Computed values

rutile SnO<sub>2</sub>(110), hydroxylated (terminal OH: 4.7 nm⁻², bridging OH: 4.7 nm⁻²), reaction O-H* + MoO2Cl2 → O-MoO2Cl* + HCl, 1.29 nm² of surface per supercell / r²SCAN+rVV10 (remark: not checked against measurements; sensitive to the slab's thickness) / reaction energy before product desorption, relative to the separated reactants -0.61 eV / reaction energy to the fully separated products, referenced to the separated reactants -0.32 eV / desorption energy E<sub>des</sub> of the gas-phase product 0.29 eV
pristine (100) surface of TiN, reaction C6H13S* + H2 → HexSH + H* at a full inhibitor layer of hexanethiol (bound by HexSH → C6H13S* + ½ H2; 5.6 per nm²), 1.78 nm² of surface per supercell / rev-vdW-DF2//r²SCAN+rVV10 (remark: r2SCAN+rVV10 missed its lab check on layers' densities and losses) / reaction energy before product desorption, relative to the separated reactants 1.15 eV / reaction energy to the fully separated products, referenced to the separated reactants 2.20 eV / desorption energy E<sub>des</sub> of the gas-phase product 1.05 eV
amorphous Ta2O5 with 4.7 OH per nm², reaction MoCl5 → MoCl4* + Cl* at a full inhibitor layer of trimethoxy(propyl)silane (bound by Si(nPr)(OMe)3 + H* → SiC5H13O2* + CH4O; 1.6 per nm²), less one molecule per cell,, 1.27 nm² cell / HSE06-D3(BJ)//r²SCAN+rVV10 (remark: not checked against measurements; in the adsorbed product the ligand only bridges to the surface; one patch of a glass that a learned potential made; the slab has a lower form) / reaction energy before product desorption, relative to the separated reactants -1.49 eV
bare Mo(110), reaction MoO2Cl2 → MoO2Cl* + Cl* at a full inhibitor layer of tris(dimethylamino)(methyl)silane (bound by SiMe(NMe2)3 → SiC5H15N2* + C2H6N*; 1.3 per nm²), less one molecule per cell,, 1.54 nm² cell / optB88-vdW//r²SCAN+rVV10 (remark: not checked against measurements) / reaction energy before product desorption, relative to the separated reactants -4.93 eV
amorphous HfO2 with 6.7 OH per nm², reaction O-H* + Hf(MeCp)2Me(OMe) → O-Hf(MeCp)2(OMe)* + CH4 (Hf(MeCp)2Me(OMe) = methoxo(methyl)bis(methylcyclopentadienyl)hafnium) at a full inhibitor layer of ethanol (bound by EtOH + OH* → C2H5O* + H2O; 5.9 per nm²), 1.19 nm² cell / rev-vdW-DF2//r²SCAN+rVV10 (remark: not checked against measurements; a surface atom is drawn up, over an unknown barrier; one patch of a glass that a learned potential made) / reaction energy before product desorption, relative to the separated reactants -0.03 eV / reaction energy to the fully separated products, referenced to the separated reactants 0.17 eV
fully H-covered 4H-SiC(0001) with one adatom on each top Si site, reaction Si-H* + Mo(PhEt)2 → Si-Mo(PhEt)(PhEt·H)* (Mo(PhEt)2 = bis(ethylbenzene)molybdenum), 0.98 nm² of surface per supercell / HSE06-D3(BJ)//r²SCAN+rVV10 (remark: not checked against measurements; a structure isn't fully relaxed; on the hexagonally stacked one of this polytype's two terraces; other bonds change too) / reaction energy before product desorption, relative to the separated reactants 1.95 eV
a-InGaZnO<sub>4</sub> (6.9 OH/nm²), reaction Mo(PhEt)2 → Mo(PhEt)* + PhEt (Mo(PhEt)2 = bis(ethylbenzene)molybdenum), 1.16 nm² of surface per supercell / optB88-vdW//r²SCAN+rVV10 (remark: not checked against measurements; one patch of a glass that a learned potential made; the slab has a lower form) / reaction energy before product desorption, relative to the separated reactants -1.15 eV / reaction energy to the fully separated products, referenced to the separated reactants -0.44 eV / overall energy change from isolated reactants to isolated products (with annealing of the surface) -0.59 eV / desorption energy E<sub>des</sub> of the gas-phase product 0.71 eV
hydroxylated monoclinic ZrO2(-111), with 4.5 bridging OH per nm², reaction O-H* + Ru(EtCp)(dmpd) → O-Ru(dmpd)* + EtCpH (Ru(EtCp)(dmpd) = (2,4-dimethylpentadienyl)(ethylcyclopentadienyl)ruthenium), 1.33 nm² cell / HSE06-D3(BJ)//r²SCAN+rVV10 (remark: not checked against measurements) / reaction energy before product desorption, relative to the separated reactants 0.07 eV / reaction energy to the fully separated products, referenced to the separated reactants 1.61 eV / desorption energy E<sub>des</sub> of the gas-phase product 1.54 eV